HSE06 on r2SCAN geometries predicts that an O atom (bonded to 3 In and 1 Zn; 3.61 Å from the defect) at an O vacancy (charge 0; the missing O was bonded to 1 In and 3 Zn; nearest metals In at 1.7 Å, Zn at 2.0 Å, Zn at 2.3 Å, Zn at 2.5 Å and Zn at 3.4 Å) in amorphous In-Ga-Zn-O (In:Ga:Zn = 3:1:2) (remark: such values missed their lab check; a learned potential made the glass; it may ionize in a larger cell) has a C_Q(¹⁷O) of 1.22 MHz.
HSE06 on r2SCAN geometries predicts that an O atom (bonded to 3 In; to 4 In without the defect; 2.65 Å from the defect) at an O vacancy holding one H (charge +1; as H on metal; the missing O was bonded to 1 In, 1 Ga and 1 Zn; nearest metals Ga at 1.8 Å, Zn at 2.0 Å, In at 2.5 Å, Zn at 3.3 Å and In at 3.8 Å) in amorphous In-Ga-Zn-O (In:Ga:Zn = 5:1:6) (remark: such values missed their lab check; a learned potential made the glass) has a C_Q(¹⁷O) of 5.32 MHz.
r2SCAN with semicore states gives an O atom (bonded to 1 In, 2 Ga and 1 Zn at 1.90 to 2.51 Å) in amorphous In-Ga-Zn oxide (In:Ga:Zn = 4:2:3) (defect-free, quenched sample 2) (remark: such values missed their lab check; a learned potential made the glass) a C_Q(¹⁷O) of 2.24 MHz.
LAK on r2SCAN geometries predicts that an O atom (bonded to 2 Ga and 1 Zn; 3.26 Å from the defect) at interstitial H (charge -1; as H on metal; nearest metals Zn at 1.7 Å, In at 1.8 Å, Ga at 2.8 Å, In at 3.2 Å and Zn at 3.2 Å) in amorphous In-Ga-Zn-O (In:Ga:Zn = 1:3:2) (remark: such values missed their lab check; a learned potential made the glass; the structure isn't a minimum in HSE06; usually not the lowest form at this charge) has a C_Q(¹⁷O) of 4.17 MHz.
r2SCAN with semicore states predicts that an O atom (bonded to 1 In, 1 Ga and 2 Zn at 1.83 to 2.23 Å) in amorphous InGaZnO4 (a-InGaZnO4) (pristine, quenched model 8) (remark: such values missed their lab check; a learned potential made the glass) has a C_Q(¹⁷O) of 3.13 MHz.
r²SCAN gives an O atom (bonded to 3 Ga; 2.90 Å from the defect) at an O vacancy (charge 0; the missing O was bonded to 3 Ga; nearest metals Ga at 1.6 Å, Ga at 1.6 Å, Ga at 1.9 Å, Ga at 3.4 Å and Ga at 3.5 Å) in amorphous Ga2O3 (a-Ga2O3) (remark: such values missed their lab check; a learned potential made the glass) a C_Q(¹⁷O) of 6.23 MHz and a quadrupolar asymmetry of 0.31.
HSE06 on r2SCAN geometries predicts that an O atom (bonded to 1 In and 3 Zn at 1.93 to 2.22 Å) in amorphous In-Zn-O with In:Zn = 2:1 (pristine, quenched model 1) (remark: such values missed their lab check; a learned potential made the glass) has a C_Q(¹⁷O) of -2.58 MHz.
LAK on r2SCAN geometries predicts that an O atom (bonded to 1 In, 1 Ga and 2 Zn; to 1 In, 1 Ga and 1 Zn without the defect; 3.72 Å from the defect) at an O vacancy holding two H (charge 0; as two H on metals; the missing O was bonded to 2 In and 2 Zn; nearest metals Zn at 2.1 Å, Zn at 2.2 Å, In at 2.2 Å, In at 2.5 Å and Zn at 3.5 Å) in amorphous In-Ga-Zn oxide (In:Ga:Zn = 1:1:2) (remark: such values missed their lab check; a learned potential made the glass) has a C_Q(¹⁷O) of 1.19 MHz.
HSE06 on r2SCAN geometries predicts that an O atom (bonded to 2 Ga and 1 Zn; 3.72 Å from the defect) at an O vacancy holding two H (charge +2; as one H on metal and a hydroxyl; the missing O was bonded to 2 In, 1 Ga and 1 Zn; nearest metals Zn at 2.0 Å, Ga at 2.1 Å, In at 2.5 Å, In at 2.9 Å and Ga at 3.2 Å) in amorphous In-Ga-Zn-O (In:Ga:Zn = 1:2:1) (remark: such values missed their lab check; a learned potential made the glass) has a C_Q(¹⁷O) of 5.68 MHz.
r²SCAN gives an O atom (bonded to 1 In and 3 Zn; 3.20 Å from the defect) at an O vacancy (charge 0; the missing O was bonded to 2 In and 2 Zn; nearest metals Zn at 1.6 Å, Zn at 1.8 Å, In at 1.9 Å, In at 2.8 Å and Zn at 2.9 Å) in amorphous In-Zn-O with In:Zn = 1:3 (remark: such values missed their lab check; a learned potential made the glass) a C_Q(¹⁷O) of -1.98 MHz and a quadrupolar asymmetry of 0.51.
HSE06 on r2SCAN geometries predicts that an O atom (bonded to 1 In and 2 Ga; to 3 Ga without the defect; 3.03 Å from the defect) at interstitial H (charge +1; as a hydroxyl; nearest metals Ga at 2.4 Å, In at 2.7 Å, In at 2.8 Å, Ga at 3.1 Å and Ga at 3.3 Å) in amorphous In-Ga-O with In:Ga = 1:1 (remark: such values missed their lab check; a learned potential made the glass) has a C_Q(¹⁷O) of 3.37 MHz.
HSE06 on r2SCAN geometries gives an O atom (bonded to 1 In and 2 Zn; to 2 In and 1 Zn without the defect; 2.90 Å from the defect) at an O vacancy holding two H (charge 0; as two H on metals; the missing O was bonded to 3 In and 1 Zn; nearest metals In at 2.1 Å, In at 2.1 Å, In at 2.1 Å, In at 3.3 Å and In at 3.8 Å) in amorphous In-Ga-Zn-O (In:Ga:Zn = 4:1:1) (remark: such values missed their lab check; a learned potential made the glass; includes a lasting rearrangement of the glass) a C_Q(¹⁷O) of 2.59 MHz.
LAK on r2SCAN geometries predicts that an O atom (bonded to 1 In and 3 Zn; 3.15 Å from the defect) at an O vacancy holding one H (charge -1; as H on metal; the missing O was bonded to 1 In and 3 Zn; nearest metals In at 1.9 Å, Zn at 1.9 Å, Zn at 2.3 Å, Zn at 2.4 Å and Zn at 3.6 Å) in amorphous In-Zn-O with In:Zn = 1:2 (remark: such values missed their lab check; a learned potential made the glass; it may ionize in a larger cell; metals trap two of the electrons, and in HSE06 such forms are almost never as stable as charge +1; the sign means little, as η is near 1) has a C_Q(¹⁷O) of 1.50 MHz.
HSE06 on r2SCAN geometries predicts that an O atom (bonded to 4 In; 3.48 Å from the defect) at an O vacancy holding one H (charge +1; as H on metal; the missing O was bonded to 4 In; nearest metals In at 1.8 Å, In at 2.6 Å, In at 2.6 Å, In at 3.6 Å and In at 3.6 Å) in amorphous In2O3 (a-In2O3) (remark: such values missed their lab check; a learned potential made the glass; includes a lasting rearrangement of the glass) has a C_Q(¹⁷O) of 2.84 MHz.
LAK on r2SCAN geometries predicts that an O atom (bonded to 1 Ga and 2 Zn at 1.84 to 1.94 Å) in amorphous Ga-Zn-O with Ga:Zn = 1:2 (pristine, quenched model 2) (remark: such values missed their lab check; a learned potential made the glass) has a C_Q(¹⁷O) of 5.55 MHz.
LAK on r2SCAN geometries gives an O atom (bonded to 2 Ga and 1 Zn; to 2 Ga and 2 Zn without the defect; 3.35 Å from the defect) at an O vacancy (charge +2; the missing O was bonded to 1 Ga and 2 Zn; nearest metals Ga at 1.8 Å, Zn at 2.6 Å, Zn at 3.0 Å, Zn at 3.3 Å and Zn at 3.5 Å) in amorphous In-Ga-Zn oxide (In:Ga:Zn = 1:3:6) (remark: such values missed their lab check; a learned potential made the glass; includes a lasting rearrangement of the glass) a C_Q(¹⁷O) of 4.83 MHz.
HSE06 on r2SCAN geometries predicts that an O atom (bonded to 1 In and 3 Ga at 1.91 to 2.36 Å) in amorphous In-Ga-O with In:Ga = 1:2 (pristine, quenched model 1) (remark: such values missed their lab check; a learned potential made the glass) has a C_Q(¹⁷O) of 4.86 MHz.
HSE06 on r2SCAN geometries predicts that an O atom (bonded to 4 In; 3.05 Å from the defect) (the higher in coupling of 2 such) at an O vacancy holding two H (charge +2; as one H on metal and a hydroxyl; the missing O was bonded to 3 In; nearest metals In at 1.8 Å, In at 2.2 Å, In at 2.3 Å, In at 3.7 Å and In at 3.7 Å) in amorphous In-Ga-O with In:Ga = 3:1 (remark: such values missed their lab check; a learned potential made the glass) has a C_Q(¹⁷O) of 2.54 MHz.
r²SCAN gives an O atom (bonded to 2 In and 1 Zn at 1.85 to 2.16 Å) in amorphous In-Ga-Zn-O (In:Ga:Zn = 2:1:1) (pristine, quenched model 7) (remark: such values missed their lab check; a learned potential made the glass) a C_Q(¹⁷O) of 4.33 MHz and a quadrupolar asymmetry of 0.62.
r²SCAN predicts that an O atom (bonded to 4 In; 3.48 Å from the defect) at interstitial H (charge -1; as a hydroxyl; nearest metals In at 2.5 Å, In at 2.6 Å, In at 2.6 Å, In at 2.7 Å and In at 3.0 Å) in amorphous In-Zn-O with In:Zn = 5:1 (remark: such values missed their lab check; a learned potential made the glass; it may ionize in a larger cell; metals trap two of the electrons, and in HSE06 such forms are almost never as stable as charge +1; includes a lasting rearrangement of the glass) has a C_Q(¹⁷O) of -1.81 MHz and a quadrupolar asymmetry of 0.55.
HSE06 on r2SCAN geometries gives an O atom (bonded to 2 Ga and 1 Zn at 1.86 to 1.92 Å) in amorphous Ga-Zn oxide (Ga:Zn = 5:1) (defect-free, quenched sample 2) (remark: such values missed their lab check; a learned potential made the glass) a C_Q(¹⁷O) of 5.06 MHz.
LAK on r2SCAN geometries gives an O atom (bonded to 3 Ga; 2.59 Å from the defect) at an O vacancy (charge 0; the missing O was bonded to 1 Ga and 2 Zn; nearest metals Zn at 1.3 Å, Ga at 1.8 Å, Zn at 2.8 Å, Ga at 3.0 Å and Zn at 3.1 Å) in amorphous Ga-Zn oxide (Ga:Zn = 2:1) (remark: such values missed their lab check; a learned potential made the glass; includes a lasting rearrangement of the glass) a C_Q(¹⁷O) of 4.60 MHz.
HSE06 on r2SCAN geometries gives an O atom (bonded to 1 In, 2 Ga and 1 Zn at 1.92 to 2.37 Å) in amorphous In-Ga-Zn oxide (In:Ga:Zn = 3:2:1) (defect-free, quenched sample 1) (remark: such values missed their lab check; a learned potential made the glass) a C_Q(¹⁷O) of 3.01 MHz.
r²SCAN predicts that an O atom (bonded to 4 In at 2.08 to 2.57 Å) in amorphous In-Ga-Zn-O (In:Ga:Zn = 3:1:1) (pristine, quenched model 3) (remark: such values missed their lab check; a learned potential made the glass) has a C_Q(¹⁷O) of 2.75 MHz and a quadrupolar asymmetry of 0.25.
HSE06 on r2SCAN geometries predicts that an O atom (neighbours In at 2.14 Å (which has 6 O), In at 2.16 Å (6 O), In at 2.17 Å (6 O); 3.02 Å from the defect) at interstitial H (charge -1; as H on metal; nearest metals Zn at 1.7 Å, In at 1.8 Å, In at 3.1 Å, Zn at 3.1 Å and In at 3.3 Å) in amorphous In-Zn-O with In:Zn = 1:1 (remark: such values missed their lab check; a learned potential made the glass; usually not the lowest form at this charge; includes a lasting rearrangement of the glass) has a C_Q(¹⁷O) of 3.75 MHz and a quadrupolar asymmetry of 0.66.
r²SCAN gives an O atom (bonded to 3 In and 1 Zn at 2.09 to 2.30 Å) in amorphous In-Ga-Zn-O (In:Ga:Zn = 5:1:3) (pristine, quenched model 2) (remark: such values missed their lab check; a learned potential made the glass) a C_Q(¹⁷O) of 3.71 MHz and a quadrupolar asymmetry of 0.54.
r2SCAN with semicore states predicts that an O atom (bonded to 2 Ga and 1 Zn at 1.84 to 2.02 Å) in amorphous In-Ga-Zn-O (In:Ga:Zn = 2:2:1) (pristine, quenched model 5) (remark: such values missed their lab check; a learned potential made the glass) has a C_Q(¹⁷O) of 5.62 MHz.